Cu<sub>5</sub>Fe (Cmmm) was studied in LDA, where its net magnetization equals 0.5 μB per atom.